Pca2₁ HfO$_{2}$ ((011) film at -3% biaxial strain, uniform polarization reversal with the polar and spacer layers swapping roles) was studied in r2SCAN+rVV10, where its mean travel of the anions relative to the cations equals 0.604 Å and its effective charge of an anion over its travel equals -1.99 e. polar orthorhombic (Pca21) ZrO2 with Nb on 12.5% of the cation sites and compensating vacancies on 3.12% of the cation sites (stress-free, one quasi-random Zr27Nb4O64 cell, uniform polarization reversal through the tetragonal structure) was studied in r2SCAN+rVV10 (remark: the tetragonal structure is distorted), where its mean travel of the anions relative to the cations equals 0.583 Å and its effective charge of an anion over its travel equals -1.97 e. Pca21-phase Hf$_{0.5}$Zr$_{0.5}$O$_{2}$ doped with 3.12% Gd and 3.12% Ga (cation-site basis) and containing 1.56% compensating O vacancies (O-site basis) (stress-free, one quasi-random Hf15Zr15GdGaO63 cell, uniform polarization reversal with oxygen crossing the cation planes, through Pbcm) was studied in r2SCAN+rVV10, where its mean travel of the anions relative to the cations equals 0.719 Å and its effective charge of an anion over its travel equals -2.02 e. Within r2SCAN+rVV10, Ge-doped polar orthorhombic (Pca2_1) Hf$_{0.5}$Zr$_{0.5}$O$_{2}$ with Ge on 3.12% of the cation sites and uncompensated vacancies on 3.12% of the O sites (stress-free, one quasi-random Zr16Hf15GeO62 cell, uniform polarization reversal with oxygen crossing the cation planes, through Pbcm) is found to have a mean travel of the anions relative to the cations of 0.692 Å and an effective charge of an anion over its travel of -2.08 e. polar orthorhombic (Pca21) Hf$_{0.5}$Zr$_{0.5}$O$_{2}$ with Y on 6.25% of the cation sites and compensating vacancies on 1.56% of the O sites ((111) film at 0% biaxial strain, one quasi-random Hf15Zr15Y2O63 cell, uniform polarization reversal through the tetragonal structure) was studied in r2SCAN+rVV10, where its mean travel of the anions relative to the cations equals 0.535 Å and its effective charge of an anion over its travel equals -1.96 e. Within r2SCAN+rVV10, wurtzite-structure Al$_{0.75}$Sc$_{0.25}$N with 12.5% of its cation sites occupied by Lu (stress-free, one quasi-random Al30Sc12Lu6N48 cell, uniform polarization reversal through the layered hexagonal structure) is found to have a mean travel of the anions relative to the cations of 1.016 Å and an effective charge of an anion over its travel of -3.04 e. Within r2SCAN+rVV10, polar orthorhombic (Pca21) ZrO$_{2}$ with Al on 6.25% of the cation sites and compensating vacancies on 1.56% of the O sites ((001) film at -3% biaxial strain, one quasi-random Zr30Al2O63 cell, uniform polarization reversal through the tetragonal structure) is found to have a mean travel of the anions relative to the cations of 0.518 Å and an effective charge of an anion over its travel of -2.09 e. Within r2SCAN+rVV10, polar orthorhombic (Pca21) HfO$_{2}$ with In on 12.5% of the cation sites and compensating vacancies on 3.12% of the O sites (stress-free, one quasi-random Hf28In4O62 cell, uniform polarization reversal with oxygen crossing the cation planes, through Pbcm) is found to have a mean travel of the anions relative to the cations of 0.735 Å and an effective charge of an anion over its travel of -2.03 e. Within r2SCAN+rVV10, polar orthorhombic HfO$_{2}$ doped with 75% Zr (cation-site basis), dopant-ordered by filling adjacent cation planes perpendicular to the Pca2_1 c axis in turn (stress-free, Zr24Hf8O64 cell, uniform polarization reversal with the polar and spacer layers swapping roles) is found to have a mean travel of the anions relative to the cations of 0.575 Å and an effective charge of an anion over its travel of -1.96 e. (Mg, Sn)-codoped w-AlN with Mg on 4.17% and Sn on 4.17% of cation sites (stress-free, one quasi-random Al44Mg2Sn2N48 cell, uniform polarization reversal through the layered hexagonal structure) was studied in r2SCAN+rVV10, where its mean travel of the anions relative to the cations equals 1.184 Å and its effective charge of an anion over its travel equals -2.97 e. Within r2SCAN+rVV10, Pca21-phase HfO$_{2}$ doped with 12.5% Al and 6.25% Ce (cation-site basis) and containing 3.12% compensating O vacancies (O-site basis) (stress-free, one quasi-random Hf26Al4Ce2O62 cell, uniform polarization reversal with the polar and spacer layers swapping roles) is found to have a mean travel of the anions relative to the cations of 0.417 Å and an effective charge of an anion over its travel of -1.94 e. polar orthorhombic (Pca21) Hf$_{0.5}$Zr$_{0.5}$O$_{2}$ with Mg on 3.12% of the cation sites and compensating vacancies on 1.56% of the O sites ((111) film at 0% biaxial strain, one quasi-random Zr16Hf15MgO63 cell, uniform polarization reversal with oxygen crossing the cation planes, through Pbcm) was studied in r2SCAN+rVV10, where its mean travel of the anions relative to the cations equals 0.703 Å and its effective charge of an anion over its travel equals -2.01 e. polar orthorhombic (Pca21) Hf0.5Zr0.5O2 with In on 12.5% of the cation sites and compensating vacancies on 3.12% of the O sites (stress-free, one quasi-random Hf14Zr14In4O62 cell, uniform polarization reversal through the tetragonal structure) was studied in r2SCAN+rVV10 (remark: the tetragonal structure is distorted), where its mean travel of the anions relative to the cations equals 0.469 Å and its effective charge of an anion over its travel equals -1.96 e. Pca21-phase HfO$_{2}$ doped with 6.25% Gd and 3.12% Ce (cation-site basis) and containing 1.56% compensating O vacancies (O-site basis) (stress-free, one quasi-random Hf29Gd2CeO63 cell, uniform polarization reversal with the polar and spacer layers swapping roles) was studied in r2SCAN+rVV10, where its mean travel of the anions relative to the cations equals 0.514 Å and its effective charge of an anion over its travel equals -1.94 e. Within r2SCAN+rVV10, (Ca, Hf)-codoped w-AlN with Ca on 16.7% and Hf on 16.7% of cation sites (stress-free, one quasi-random Al32Ca8Hf8N48 cell, uniform polarization reversal through the layered hexagonal structure) is found to have a mean travel of the anions relative to the cations of 1.119 Å and an effective charge of an anion over its travel of -3.03 e. Within r2SCAN+rVV10, Pca21-phase HfO$_{2}$ doped with 6.25% Gd and 3.12% Ti (cation-site basis) and containing 1.56% compensating O vacancies (O-site basis) (stress-free, one quasi-random Hf29Gd2TiO63 cell, uniform polarization reversal through the tetragonal structure) (remark: the tetragonal structure is distorted) is found to have a mean travel of the anions relative to the cations of 0.531 Å and an effective charge of an anion over its travel of -1.95 e. Within r2SCAN+rVV10, Ti-doped polar orthorhombic HfO$_{2}$ (Pca2₁) with Ti on 6.25% of cation sites ((111) film at -3% biaxial strain, one quasi-random Hf30Ti2O64 cell, uniform polarization reversal through the tetragonal structure) is found to have a mean travel of the anions relative to the cations of 0.607 Å and an effective charge of an anion over its travel of -1.97 e. polar orthorhombic (Pca21) ZrO2 with Ge on 6.25% of the cation sites ((111) film at -1% biaxial strain, one quasi-random Zr30Ge2O64 cell, uniform polarization reversal with the polar and spacer layers swapping roles) was studied in r2SCAN+rVV10, where its mean travel of the anions relative to the cations equals 0.488 Å and its effective charge of an anion over its travel equals -1.94 e.